Relaxed structures from a DFT study of these cases:
- the C-H pair (interstitial C and interstitial H) in RuAl (Pm-3m); CsCl type structure, 108-site supercell
- interstitial C in RuAl (Pm-3m); CsCl type structure, 108-site supercell
- interstitial H in RuAl (Pm-3m); CsCl type structure, 108-site supercell

They can include metastable forms, forms that only their symmetry keeps from distorting, and reference structures, such as a clean host or a free molecule. Many lattices were held, and may come from another functional. Learned potentials proposed many of the starting structures, and made any amorphous part.

A supercell with H in place of Al (53 Al, 1 H and 54 Ru atoms), relaxed in r2SCAN:
108
Lattice="8.9484 0 8.9484 0 8.9484 8.9484 -8.9484 0 8.9484" pbc="T T T"
Al -1.497 1.491 4.48
Al 1.492 1.491 4.475
Ru -5.892 0.074 6.039
Ru -3.056 0.074 6.039
Ru -3.056 2.909 6.039
Ru -0.008 2.988 5.96
H -4.474 1.491 7.457
Al -1.421 1.491 7.457
Al 1.495 1.491 7.457
Al 4.474 1.491 7.457
Al -1.497 4.469 7.457
Al 1.492 4.473 7.457
Ru -5.892 0.074 8.875
Ru -3.056 0.074 8.875
Ru -5.892 2.909 8.875
Ru -3.056 2.909 8.875
Ru -0.008 2.988 8.954
Ru 2.979 2.987 8.953
Ru -2.977 5.958 8.954
Ru 0 5.966 8.952
Ru 2.977 5.973 8.954
Ru 0.008 8.943 8.954
Al -7.451 1.491 10.434
Al -1.497 1.491 10.434
Al 1.492 1.491 10.439
Al 4.474 1.491 10.436
Al 7.456 1.491 10.439
Al -4.474 4.469 10.434
Al -1.515 4.45 10.416
Al 1.489 4.477 10.442
Al 4.474 4.473 10.439
Al -1.489 7.454 10.442
Al 1.515 7.481 10.416
Al -4.474 1.491 10.51
Ru -5.971 2.988 11.924
Ru -2.977 2.988 11.924
Ru 0 2.987 11.931
Ru 2.977 2.988 11.939
Ru 5.971 2.988 11.939
Ru -2.979 5.966 11.931
Ru 0 5.966 11.931
Ru 2.979 5.966 11.931
Ru -2.977 8.943 11.939
Ru 0 8.944 11.931
Ru 2.977 8.943 11.924
Al -4.474 1.491 13.426
Al -1.492 1.491 13.423
Al 1.497 1.491 13.428
Al 4.474 1.491 13.352
Al -7.46 4.477 13.42
Al -4.474 4.473 13.423
Al -1.489 4.477 13.42
Al 1.515 4.45 13.447
Al 4.474 4.469 13.428
Al 7.433 4.45 13.447
Al -4.474 7.463 13.428
Al -1.515 7.481 13.447
Al 1.489 7.454 13.42
Al 4.474 7.458 13.423
Ru -5.97 2.987 14.91
Ru -2.979 2.987 14.91
Ru 0.008 2.988 14.909
Ru -5.971 5.973 14.909
Ru -2.977 5.973 14.909
Ru 0 5.966 14.91
Ru 2.977 5.958 14.909
Ru 5.971 5.958 14.909
Ru -0.008 8.943 14.909
Ru 2.979 8.944 14.91
Ru 3.056 2.909 14.988
Al -1.495 1.491 16.405
Al 1.421 1.491 16.405
Al -4.474 4.471 16.405
Al -1.492 4.473 16.405
Al 1.497 4.469 16.405
Al 4.474 4.544 16.405
Al -4.474 7.387 16.405
Al -7.451 7.463 16.405
Al -1.497 7.463 16.405
Al 1.492 7.458 16.405
Al 4.474 7.461 16.405
Al 7.456 7.458 16.405
Ru -2.979 2.987 17.901
Ru 0.008 2.988 17.902
Ru -2.977 5.973 17.902
Ru 0 5.966 17.901
Ru 2.977 5.958 17.902
Ru -0.008 8.943 17.902
Ru 2.979 8.944 17.901
Ru 5.97 8.944 17.901
Al -1.489 4.477 19.391
Al 1.515 4.45 19.364
Al -4.474 7.463 19.383
Al -1.515 7.481 19.364
Al 1.489 7.454 19.391
Al 4.474 7.458 19.387
Ru 0 2.987 20.88
Ru -2.979 5.966 20.88
Ru 0 5.966 20.88
Ru 2.979 5.966 20.88
Ru -2.977 8.943 20.872
Ru 0 8.944 20.88
Ru 2.977 8.943 20.887
Al -1.489 7.454 22.368
Al 1.515 7.481 22.395
Ru 0 5.966 23.858
Ru -2.979 8.944 23.858
Ru 0.008 8.943 23.857

A supercell with H in place of Al (53 Al, 1 H and 54 Ru atoms), relaxed in r2SCAN:
108
Lattice="8.9484 0 8.9484 0 8.9484 8.9484 -8.9484 0 8.9484" pbc="T T T"
Al -1.49 1.493 4.474
Al 1.493 1.49 4.474
Ru -5.928 0.042 5.995
Ru -3.008 0.051 6.02
Ru -3.023 2.936 6.009
Ru -0.002 2.987 5.961
Ru 2.979 2.984 5.963
H -5.542 1.013 7.457
Al -1.454 1.501 7.457
Al 1.493 1.493 7.457
Al 4.476 1.492 7.457
Al -1.495 4.47 7.457
Al 1.494 4.475 7.457
Ru -5.928 0.042 8.919
Ru -3.008 0.051 8.894
Ru -5.917 2.948 8.894
Ru -3.023 2.936 8.905
Ru -0.002 2.987 8.953
Ru 2.979 2.984 8.951
Ru -2.979 5.961 8.953
Ru -0.002 5.963 8.952
Ru 2.98 5.971 8.952
Ru -0.001 8.943 8.954
Al -7.453 1.495 10.434
Al -1.49 1.493 10.44
Al 1.493 1.49 10.44
Al 4.474 1.49 10.438
Al 7.455 1.493 10.44
Al -4.475 4.47 10.435
Al -1.509 4.456 10.424
Al 1.492 4.477 10.443
Al 4.473 4.473 10.438
Al -1.491 7.453 10.445
Al 1.497 7.466 10.429
Al -4.475 1.489 10.462
Ru -5.967 2.983 11.926
Ru -2.982 2.984 11.924
Ru 0.002 2.987 11.932
Ru 2.981 2.983 11.936
Ru 5.966 2.984 11.938
Ru -5.966 5.965 11.931
Ru -2.982 5.966 11.933
Ru -0.001 5.963 11.935
Ru 2.982 5.965 11.931
Ru -2.981 8.946 11.937
Ru -0.001 8.946 11.932
Al -4.474 1.49 13.424
Al -1.493 1.493 13.422
Al 1.495 1.495 13.428
Al 4.473 1.489 13.4
Al -7.456 4.477 13.419
Al -4.475 4.473 13.424
Al -1.494 4.475 13.421
Al 1.514 4.455 13.442
Al 4.474 4.47 13.427
Al 7.439 4.456 13.438
Al -4.467 7.466 13.431
Al -1.51 7.477 13.441
Al 1.492 7.455 13.42
Al 4.473 7.458 13.423
Ru -2.981 2.987 14.91
Ru 0.002 2.989 14.909
Ru -5.969 5.971 14.91
Ru -2.981 5.972 14.912
Ru 0.001 5.965 14.908
Ru 2.982 5.96 14.913
Ru 5.969 5.961 14.909
Ru 8.947 5.963 14.911
Ru -0.003 8.946 14.911
Ru 2.979 8.944 14.913
Ru 3.032 2.948 14.969
Al -1.498 1.491 16.405
Al 1.423 1.491 16.405
Al -4.476 4.473 16.405
Al -1.493 4.475 16.405
Al 1.489 4.476 16.405
Al 4.483 4.505 16.405
Al -4.479 7.432 16.405
Al -7.456 7.459 16.405
Al -1.486 7.453 16.405
Al 1.491 7.455 16.405
Al 4.477 7.458 16.405
Al 7.455 7.456 16.405
Ru -2.981 2.987 17.901
Ru 0.002 2.989 17.902
Ru -2.981 5.972 17.898
Ru 0.001 5.965 17.903
Ru 2.982 5.96 17.898
Ru -0.003 8.946 17.9
Ru 2.979 8.944 17.898
Ru 5.968 8.944 17.901
Al -1.494 4.475 19.39
Al 1.514 4.455 19.369
Al -4.467 7.466 19.38
Al -1.51 7.477 19.369
Al 1.492 7.455 19.391
Al 4.473 7.458 19.388
Ru 0.002 2.987 20.879
Ru -2.982 5.966 20.878
Ru -0.001 5.963 20.876
Ru -5.969 8.945 20.869
Ru -2.981 8.946 20.874
Ru -0.001 8.946 20.879
Ru 2.98 8.945 20.89
Al -1.491 7.453 22.366
Al 1.497 7.466 22.381
Ru -2.98 8.944 23.858
Ru -0.001 8.943 23.857

A supercell with H in place of Ru (54 Al, 1 H and 53 Ru atoms), relaxed in r2SCAN:
108
Lattice="8.9484 0 8.9484 0 8.9484 8.9484 -8.9484 0 8.9484" pbc="T T T"
Ru -3.001 0 3.001
Ru 0.003 0 2.986
Al -1.493 1.498 4.467
Al 1.498 1.485 4.481
H -5.966 0 5.966
Ru -2.981 0 5.966
Ru -0.012 0 5.966
Ru 2.983 0 5.966
Ru -3.001 2.965 5.966
Ru 0.003 2.98 5.966
Al -1.491 4.474 7.442
Al -4.465 1.501 7.466
Al -1.493 1.498 7.464
Al 1.498 1.485 7.45
Al 4.468 1.485 7.45
Al 1.484 4.476 7.464
Ru -8.93 0 8.93
Ru -3.001 0 8.93
Ru 0.003 0 8.945
Ru 5.962 0 8.945
Ru -5.966 2.965 8.93
Ru -0.001 2.984 8.949
Ru 2.983 2.98 8.945
Ru 5.967 2.984 8.949
Ru -2.982 5.965 8.949
Ru -5.966 0 8.951
Ru 2.983 0 8.961
Ru -2.975 2.991 8.956
Ru -0.008 5.958 8.956
Al -7.464 1.498 10.438
Al -4.467 1.498 10.438
Al -1.491 1.477 10.44
Al 1.484 1.498 10.442
Al 4.481 1.498 10.442
Al 7.457 1.477 10.44
Al -4.489 4.474 10.44
Al -1.491 4.474 10.44
Al 1.506 4.474 10.44
Al 4.46 4.474 10.44
Al 1.484 7.45 10.438
Al -1.491 7.472 10.44
Ru -5.966 0 11.919
Ru -2.986 0 11.934
Ru 0.018 0 11.949
Ru 2.983 0 11.929
Ru -5.966 2.98 11.934
Ru -2.982 2.984 11.93
Ru -0.008 2.991 11.923
Ru 2.983 2.965 11.949
Ru 5.973 2.991 11.923
Ru 8.947 2.984 11.93
Ru -5.966 5.984 11.949
Ru -2.975 5.958 11.923
Ru -0.001 5.965 11.93
Ru 2.983 5.969 11.934
Ru 5.967 5.965 11.93
Al -4.481 1.485 13.429
Al -1.489 1.498 13.416
Al 1.482 1.501 13.413
Al 4.484 1.501 13.413
Al -7.464 4.476 13.416
Al -4.467 4.476 13.416
Al -1.491 4.474 13.437
Al 1.484 4.472 13.416
Al 4.481 4.472 13.416
Al 7.457 4.474 13.437
Al -4.465 7.448 13.413
Al -1.493 7.45 13.416
Al 1.498 7.464 13.429
Al 4.468 7.464 13.429
Ru -2.971 0 14.914
Ru -0.002 0 14.914
Ru -5.966 2.995 14.914
Ru -2.986 2.98 14.914
Ru 0.018 2.965 14.914
Ru 2.983 2.985 14.914
Ru -8.93 5.984 14.914
Ru -5.966 5.963 14.914
Ru -3.001 5.984 14.914
Ru 0.003 5.969 14.914
Ru 2.983 5.953 14.914
Ru 5.962 5.969 14.914
Al -1.489 1.498 16.412
Al 1.482 1.501 16.415
Al -4.467 4.476 16.412
Al -1.491 4.474 16.391
Al 1.484 4.472 16.412
Al 4.481 4.472 16.412
Al -7.466 7.448 16.415
Al -4.465 7.448 16.415
Al -1.493 7.45 16.412
Al 7.459 7.45 16.412
Al 1.498 7.464 16.399
Al 4.468 7.464 16.399
Ru -0.008 2.991 17.905
Ru -5.966 5.984 17.879
Ru -2.975 5.958 17.905
Ru -0.001 5.965 17.898
Ru 2.983 5.969 17.894
Al -1.491 4.474 19.388
Al 1.506 4.474 19.388
Al -4.467 7.45 19.386
Al 1.484 7.45 19.39
Al 4.481 7.45 19.39
Al -1.491 7.472 19.388
Ru -0.008 5.958 20.872
Al -1.489 7.45 22.364
Al 1.482 7.448 22.362

A supercell with H in place of Ru (54 Al, 1 H and 53 Ru atoms), relaxed in r2SCAN:
108
Lattice="8.9484 0 8.9484 0 8.9484 8.9484 -8.9484 0 8.9484" pbc="T T T"
Ru 0.003 0.001 2.986
Al -1.489 1.5 4.47
Al 1.495 1.485 4.478
Ru -2.975 0.002 5.966
Ru -2.996 2.969 5.966
Ru 0.008 2.983 5.966
Al -1.493 4.473 7.444
Al -4.472 1.486 7.46
Al -1.489 1.5 7.461
Al 1.495 1.485 7.453
Al 4.471 1.485 7.453
Al 1.49 4.483 7.459
Ru -2.992 0.003 8.939
Ru 0.003 0.001 8.945
Ru 5.962 0.001 8.945
Ru -5.966 2.969 8.935
Ru 0.002 2.986 8.947
Ru 2.983 2.983 8.941
Ru -2.983 5.963 8.948
Ru -5.966 0.002 8.956
Ru -2.979 2.987 8.952
Ru -0.01 5.956 8.958
Al -7.461 1.5 10.442
Al -4.47 1.5 10.442
Al -1.491 1.483 10.44
Al 1.487 1.5 10.437
Al 4.478 1.5 10.437
Al 7.457 1.483 10.44
Al -4.487 4.473 10.438
Al -1.491 4.468 10.44
Al 1.504 4.473 10.441
Al 4.461 4.473 10.441
Al -1.491 7.469 10.44
Al 1.483 7.452 10.441
Ru -2.986 0.001 11.935
Ru 0.01 0.003 11.941
Ru 2.983 0.002 11.924
Ru 5.956 0.003 11.941
Ru -8.947 2.986 11.933
Ru -5.966 2.983 11.939
Ru -2.985 2.986 11.933
Ru -0.003 2.987 11.928
Ru 2.983 2.969 11.945
Ru 5.969 2.987 11.928
Ru -2.973 5.956 11.921
Ru 0 5.963 11.931
Ru 2.983 5.968 11.938
Ru 5.966 5.963 11.931
Ru 2.983 8.945 11.929
Al -4.478 1.485 13.426
Al -1.494 1.5 13.418
Al 1.489 1.486 13.42
Al 4.477 1.486 13.42
Al -7.459 4.483 13.421
Al -4.473 4.483 13.421
Al -1.49 4.473 13.435
Al 1.488 4.47 13.419
Al 4.478 4.47 13.419
Al 7.455 4.473 13.435
Al -4.452 7.45 13.4
Al -1.491 7.452 13.415
Al 1.495 7.461 13.426
Al 4.471 7.461 13.426
Ru -0.007 0.002 14.914
Ru -5.966 2.993 14.914
Ru -2.99 2.983 14.914
Ru 0.014 2.969 14.914
Ru 2.983 2.973 14.914
Ru -5.966 6.009 14.914
Ru -2.985 5.983 14.914
Ru 0.007 5.968 14.914
Ru 2.983 5.958 14.914
Ru 5.959 5.968 14.914
H -5.966 7.651 14.914
Ru -0.002 8.945 14.914
Ru 2.983 8.944 14.914
Ru 5.968 8.945 14.914
Al -1.494 1.5 16.41
Al 1.489 1.486 16.408
Al -4.473 4.483 16.407
Al -1.49 4.473 16.393
Al 1.488 4.47 16.409
Al 4.478 4.47 16.409
Al -7.479 7.45 16.428
Al -4.452 7.45 16.428
Al -1.491 7.452 16.413
Al 1.495 7.461 16.402
Al 4.471 7.461 16.402
Al 7.456 7.452 16.413
Ru 0.01 0.003 17.887
Ru -2.985 2.986 17.895
Ru -0.003 2.987 17.9
Ru -5.966 5.983 17.895
Ru -2.973 5.956 17.907
Ru 0 5.963 17.897
Ru 2.983 5.968 17.89
Ru 2.983 8.945 17.899
Al -1.491 4.468 19.388
Al 1.504 4.473 19.387
Al -4.466 7.452 19.389
Al -1.491 7.469 19.388
Al 1.483 7.452 19.387
Al 4.482 7.452 19.387
Ru -0.01 5.956 20.87
Ru 2.983 5.983 20.882
Al 1.469 7.45 22.349
Al -1.492 7.452 22.363
Ru 0.002 5.983 23.862

A supercell with interstitial H (54 Al, 1 H and 54 Ru atoms), relaxed in r2SCAN:
109
Lattice="8.9484 0 8.9484 0 8.9484 8.9484 -8.9484 0 8.9484" pbc="T T T"
Ru 0 0 2.98
H -3.614 0 4.474
Al -1.477 1.504 4.474
Al 1.49 1.488 4.474
Ru -5.959 0 5.961
Ru -2.966 0 6.013
Ru 0 0 5.968
Ru 2.986 0 5.964
Ru -2.979 2.988 5.969
Ru 0.004 2.984 5.967
Ru 2.982 2.979 5.966
Ru -0.001 5.966 5.966
Al -4.481 1.501 7.458
Al -1.48 1.506 7.469
Al 1.492 1.488 7.458
Al 4.476 1.492 7.457
Al -1.489 4.475 7.459
Al 1.487 4.467 7.463
Ru -8.946 0 8.945
Ru -2.985 0 8.943
Ru 2.987 0 8.947
Ru -5.966 2.983 8.95
Ru 2.982 2.983 8.947
Ru -2.983 5.964 8.946
Ru 0.003 5.966 8.944
Ru 2.982 5.966 8.95
Ru -5.962 0 8.95
Ru 0.002 0 8.951
Ru 5.963 0 8.954
Ru -2.983 2.984 8.951
Ru 0.003 2.982 8.953
Al -7.456 1.488 10.439
Al -4.473 1.492 10.44
Al -1.491 1.489 10.439
Al 1.494 1.486 10.441
Al 4.467 1.501 10.439
Al 7.469 1.506 10.428
Al -4.473 4.472 10.439
Al -1.489 4.474 10.438
Al 1.487 4.481 10.434
Al 4.475 4.476 10.439
Al -1.48 7.442 10.428
Al 1.492 7.46 10.439
Ru -5.962 0 11.932
Ru -2.981 0 11.932
Ru 0.001 0 11.933
Ru 2.989 0 11.936
Ru 5.983 0 11.884
Ru -8.945 2.984 11.93
Ru -5.966 2.979 11.931
Ru -2.981 2.98 11.932
Ru -0.001 2.982 11.931
Ru 2.967 3 11.918
Ru 5.969 2.988 11.928
Ru -2.979 5.961 11.928
Ru 0.004 5.964 11.93
Ru 2.982 5.97 11.931
Al -4.473 1.492 13.423
Al -1.489 1.492 13.423
Al 1.493 1.494 13.423
Al 4.422 1.596 13.423
Al -7.461 4.47 13.423
Al -4.476 4.469 13.423
Al -1.49 4.474 13.423
Al 1.488 4.478 13.423
Al 4.473 4.48 13.423
Al 7.459 4.474 13.423
Al -4.526 7.353 13.423
Al -1.477 7.444 13.423
Al 1.49 7.46 13.423
Al 4.475 7.456 13.423
Ru -2.981 0 14.913
Ru 0.001 0 14.912
Ru -2.981 2.98 14.914
Ru -0.001 2.982 14.915
Ru 2.967 3 14.927
Ru -5.981 5.948 14.927
Ru -2.979 5.961 14.917
Ru 0.004 5.964 14.916
Ru 2.982 5.97 14.914
Ru 5.967 5.968 14.914
Al -1.491 1.489 16.406
Al 1.494 1.486 16.404
Al -4.473 4.472 16.407
Al -1.489 4.474 16.408
Al 1.487 4.481 16.411
Al 4.475 4.476 16.407
Al -4.481 7.447 16.407
Al -1.48 7.442 16.417
Al -7.455 7.463 16.404
Al 1.492 7.46 16.406
Al 4.476 7.456 16.406
Al 7.457 7.459 16.406
Ru -2.983 2.984 17.894
Ru 0.003 2.982 17.892
Ru -2.983 5.964 17.9
Ru 0.003 5.966 17.902
Ru 2.982 5.966 17.896
Al -1.489 4.475 19.386
Al 1.487 4.467 19.383
Al 4.467 7.447 19.387
Al -4.473 7.456 19.388
Al -1.491 7.459 19.388
Al 1.494 7.463 19.389
Ru 2.967 5.948 20.867
Ru -2.981 5.968 20.88
Ru -0.001 5.966 20.879
Al -1.489 7.456 22.371
Al 1.493 7.454 22.371

A supercell with interstitial H (54 Al, 1 H and 54 Ru atoms), relaxed in r2SCAN:
109
Lattice="8.9484 0 8.9484 0 8.9484 8.9484 -8.9484 0 8.9484" pbc="T T T"
Ru 0 0 0
Ru -3.027 0 3.027
Ru -0.009 0 2.99
Ru 2.986 0 2.986
Ru -0.002 2.979 2.979
H -4.474 0 4.474
Al -1.497 1.504 4.474
Al 1.49 1.491 4.474
Ru -5.922 0 5.922
Ru -3.027 0 5.922
Ru -0.009 0 5.958
Ru 2.986 0 5.963
Ru 5.963 0 5.963
Ru -2.962 3.015 5.986
Ru -0.002 2.979 5.97
Ru 2.978 2.978 5.971
Ru 0.002 5.97 5.97
Al -1.502 1.477 7.446
Al -4.474 1.504 7.451
Al 1.492 1.482 7.456
Al 4.474 1.491 7.459
Al -1.477 4.484 7.471
Al 1.477 4.464 7.471
Ru -5.958 0 8.939
Ru -2.99 0 8.939
Ru 0 0 8.948
Ru -5.97 2.979 8.947
Ru -2.979 2.979 8.947
Ru 0 2.966 8.948
Ru 0 5.983 8.948
Ru 2.979 5.97 8.947
Ru 2.99 0 8.958
Ru 5.958 0 8.958
Ru 2.979 2.979 8.95
Ru 5.97 2.979 8.95
Ru -2.979 5.97 8.95
Al -7.456 1.482 10.441
Al -4.474 1.491 10.438
Al -1.492 1.482 10.441
Al 4.474 1.504 10.445
Al -4.474 4.465 10.429
Al -1.477 4.464 10.425
Al 1.477 4.484 10.425
Al 4.474 4.483 10.429
Al 1.492 7.467 10.441
Al 1.502 1.477 10.451
Al 7.446 1.477 10.451
Al -1.502 7.472 10.451
Ru -2.986 0 11.934
Ru 0.009 0 11.938
Ru -5.971 2.978 11.926
Ru -2.978 2.978 11.926
Ru 0.002 2.979 11.927
Ru 2.962 3.015 11.911
Ru 5.986 3.015 11.911
Ru -2.962 5.934 11.911
Ru -0.002 5.97 11.927
Ru 2.978 5.97 11.926
Ru 3.027 0 11.975
Al -4.474 1.495 13.423
Al -1.49 1.491 13.423
Al 1.497 1.504 13.423
Al 4.474 1.748 13.423
Al -4.474 4.445 13.423
Al -7.468 4.465 13.423
Al -1.481 4.465 13.423
Al 1.481 4.483 13.423
Al 4.474 4.503 13.423
Al 7.468 4.483 13.423
Al -4.474 7.2 13.423
Al -1.497 7.444 13.423
Al 1.49 7.458 13.423
Al 4.474 7.453 13.423
Ru 0.009 0 14.907
Ru -2.978 2.978 14.919
Ru 0.002 2.979 14.918
Ru 2.962 3.015 14.935
Ru -5.986 5.934 14.935
Ru -2.962 5.934 14.935
Ru -0.002 5.97 14.918
Ru 2.978 5.97 14.919
Ru 5.971 5.97 14.919
Al -1.492 1.482 16.405
Al 1.502 1.477 16.395
Al -4.474 4.465 16.416
Al -1.477 4.464 16.42
Al 1.477 4.484 16.42
Al 4.474 4.483 16.416
Al -4.474 7.444 16.4
Al -7.446 7.472 16.395
Al -1.502 7.472 16.395
Al 1.492 7.467 16.405
Al 4.474 7.458 16.407
Al 7.456 7.467 16.405
Ru 0 2.966 17.897
Ru -2.979 5.97 17.895
Ru 0 5.983 17.897
Ru 2.979 5.97 17.899
Al -1.477 4.484 19.374
Al 1.477 4.464 19.374
Al 4.474 7.444 19.394
Al -4.474 7.458 19.386
Al -1.492 7.467 19.389
Al 1.502 7.472 19.399
Ru 2.962 5.934 20.859
Ru -2.978 5.97 20.875
Ru 0.002 5.97 20.875
Al 1.497 7.444 22.371
Al -1.49 7.458 22.371

A supercell with interstitial H (54 Al, 1 H and 54 Ru atoms), relaxed in r2SCAN:
109
Lattice="8.9484 0 8.9484 0 8.9484 8.9484 -8.9484 0 8.9484" pbc="T T T"
Ru -0.011 0 2.98
Ru 2.983 0 2.985
H -2.983 0 4.474
Al -1.473 1.51 4.474
Al 1.488 1.488 4.474
Ru -5.955 0 5.969
Ru -0.011 0 5.969
Ru 2.983 0 5.963
Ru 5.966 0 5.966
Ru -2.983 2.972 5.969
Ru 0.005 2.987 5.966
Ru -2.983 0 6.1
Al -4.497 1.515 7.482
Al -1.468 1.515 7.482
Al 1.489 1.491 7.454
Al 4.471 1.495 7.454
Al -1.492 4.471 7.454
Al 1.491 4.474 7.452
Ru 2.978 0 8.94
Ru 5.966 0 8.936
Ru 2.977 2.989 8.942
Ru 0.006 5.96 8.942
Ru -5.97 0 8.957
Ru -2.983 0 8.96
Ru 0.005 0 8.957
Ru -2.983 2.988 8.957
Ru 0.006 2.989 8.955
Ru 2.977 5.96 8.955
Al -7.46 1.491 10.443
Al -4.478 1.495 10.443
Al -1.488 1.495 10.443
Al 1.494 1.491 10.443
Al 4.451 1.515 10.415
Al 7.48 1.515 10.415
Al -4.474 4.477 10.443
Al -1.492 4.477 10.443
Al 1.491 4.474 10.445
Al 4.475 4.471 10.443
Al -1.468 7.434 10.415
Al 1.489 7.457 10.443
Ru 5.966 0 11.797
Ru -2.983 0 11.931
Ru 0 0 11.933
Ru 2.994 0 11.928
Ru -8.944 2.987 11.931
Ru -5.965 2.982 11.935
Ru -2.983 2.983 11.933
Ru 0 2.982 11.935
Ru 2.978 2.987 11.931
Ru 5.966 2.972 11.928
Ru -5.97 5.961 11.931
Ru -2.983 5.976 11.928
Ru 0.005 5.961 11.931
Ru 2.983 5.966 11.935
Ru 5.966 5.965 11.933
Al -4.475 1.492 13.423
Al -1.491 1.492 13.423
Al 1.495 1.488 13.423
Al 4.455 1.51 13.423
Al -7.457 4.474 13.423
Al -4.47 4.478 13.423
Al -1.495 4.478 13.423
Al 1.491 4.474 13.423
Al 4.478 4.47 13.423
Al 7.453 4.47 13.423
Al -4.493 7.438 13.423
Al -1.473 7.438 13.423
Al 1.488 7.461 13.423
Al 4.474 7.456 13.423
Ru 0 0 14.912
Ru -5.965 2.982 14.911
Ru -2.983 2.983 14.912
Ru 0 2.982 14.911
Ru 2.978 2.987 14.914
Ru -5.97 5.961 14.914
Ru -2.983 5.976 14.917
Ru 0.005 5.961 14.914
Ru 2.983 5.966 14.911
Ru 5.966 5.965 14.912
Al -1.488 1.495 16.403
Al 1.494 1.491 16.403
Al -4.474 4.477 16.403
Al -1.492 4.477 16.403
Al 1.491 4.474 16.4
Al 4.475 4.471 16.403
Al -4.497 7.434 16.43
Al -1.468 7.434 16.43
Al -7.454 7.457 16.403
Al 1.489 7.457 16.403
Al 4.471 7.453 16.403
Al 7.461 7.453 16.403
Ru 0.005 0 17.888
Ru -2.983 2.988 17.888
Ru 0.006 2.989 17.89
Ru 2.977 2.989 17.903
Ru -2.983 5.961 17.905
Ru 0.006 5.96 17.903
Ru 2.977 5.96 17.89
Ru 5.966 5.961 17.888
Al -1.492 4.471 19.391
Al 1.491 4.474 19.394
Al 4.451 7.434 19.363
Al -4.478 7.453 19.391
Al -1.488 7.453 19.391
Al 1.494 7.457 19.391
Ru 0 5.966 20.883
Al -1.491 7.456 22.371
Al 1.495 7.461 22.371
Ru 0 5.966 23.859

A supercell with interstitial C and interstitial H (54 Al, 1 C, 1 H and 54 Ru atoms), relaxed in r2SCAN:
110
Lattice="8.9484 0 8.9484 0 8.9484 8.9484 -8.9484 0 8.9484" pbc="T T T"
Ru -3.036 0.006 3.049
H -2.897 1.049 4.474
Al 1.505 1.485 4.474
Al -1.275 1.575 4.474
Ru -3.036 0.006 5.9
Ru 5.966 0 5.965
Ru -2.956 3.008 5.973
Ru 0.032 3.006 5.994
Ru 2.979 2.968 5.979
Ru -0.006 5.965 5.973
Al -1.485 1.494 7.449
Al -4.477 1.531 7.462
Al 1.496 1.469 7.466
Al 4.474 1.479 7.469
Al -1.49 4.484 7.468
Al 1.482 4.471 7.492
Ru -5.961 0 8.91
Ru -2.99 0.001 8.904
Ru -2.978 2.976 8.948
Ru -0.007 2.971 8.943
Ru 2.981 2.983 8.949
Ru 5.97 2.976 8.949
Ru -2.978 5.966 8.946
Ru -0.013 5.979 8.946
Ru 2.988 0 8.987
Ru 5.958 0.001 8.992
Ru 2.986 5.966 8.954
Ru -0.004 8.947 8.951
Al -7.452 1.469 10.431
Al -4.474 1.479 10.428
Al -1.491 1.468 10.435
Al 1.473 1.497 10.422
Al 4.471 1.531 10.434
Al 7.463 1.494 10.448
Al -4.47 4.457 10.427
Al -1.477 4.454 10.416
Al 1.457 4.503 10.405
Al 4.488 4.484 10.434
Al -1.492 7.458 10.441
Al 1.494 7.47 10.428
Ru -2.982 0 11.932
Ru -5.97 2.968 11.917
Ru -2.974 2.96 11.923
Ru -0.008 2.985 11.922
Ru 2.916 3.049 11.875
Ru 5.992 3.008 11.924
Ru -2.943 5.913 11.893
Ru -0.001 5.967 11.923
Ru 2.975 5.98 11.919
Ru -0.014 8.937 11.926
Ru 3.022 0.002 11.981
Al -4.479 1.489 13.423
Al -1.479 1.481 13.423
Al 1.462 1.538 13.423
Al 4.343 1.933 13.423
Al -4.473 4.398 13.423
Al -7.46 4.466 13.423
Al -1.48 4.458 13.423
Al 1.47 4.499 13.423
Al 4.47 4.549 13.423
Al 7.473 4.483 13.423
Al -4.46 7.016 13.423
Al -1.475 7.415 13.423
Al 1.487 7.46 13.423
Al 4.473 7.456 13.423
Ru 3.022 0.002 14.864
Ru -2.974 2.96 14.922
Ru -0.008 2.985 14.923
Ru -0.001 5.967 14.922
Ru 2.975 5.98 14.926
Ru 5.975 5.979 14.919
Ru -0.014 8.937 14.92
Ru 2.985 8.944 14.918
Ru 2.916 3.049 14.97
Ru -6.002 5.918 14.952
Ru -2.943 5.913 14.953
Al -1.491 1.468 16.41
Al 1.473 1.497 16.423
Al -4.47 4.457 16.418
Al -1.477 4.454 16.429
Al 1.457 4.503 16.44
Al 4.488 4.484 16.411
Al -7.467 7.446 16.418
Al -4.479 7.415 16.413
Al -1.492 7.458 16.404
Al 1.494 7.47 16.417
Al 4.48 7.467 16.416
Al 7.453 7.479 16.407
Ru -0.007 2.971 17.903
Ru 2.981 2.983 17.896
Ru -2.978 5.966 17.899
Ru -0.013 5.979 17.9
Ru 2.986 5.966 17.891
Ru -0.004 8.947 17.895
Al -1.49 4.484 19.378
Al 1.482 4.471 19.353
Al 1.481 7.446 19.375
Al 4.47 7.415 19.38
Al -4.469 7.467 19.378
Al -1.496 7.479 19.387
Ru 2.947 5.918 20.842
Ru 0.032 3.006 20.852
Ru -2.974 5.979 20.875
Ru -0.006 5.965 20.872
Ru -5.963 8.944 20.875
Ru 0.035 8.946 20.883
Al 1.475 7.41 22.371
Al -1.481 7.465 22.371
C 4.374 8.929 22.371
Ru 0.035 8.946 23.859
